Computed values

DFT (PBE) run on SnSi2O6 (C2, #5) finished: unit-cell edge length a = 9.356 Å, lattice parameter b = 4.961 Å, c-axis lattice parameter = 5.762 Å, mass per unit volume = 3.364 g/cc, ⟨dNN⟩ = 1.676 Å, cell angle beta (conventional cell) = 90.66 deg
DFT (PBEsol) run on TlGaSeTe, 2D form finished: unit-cell edge length a = 4.035 Å, out-of-plane distance between the outermost atoms = 5.253 Å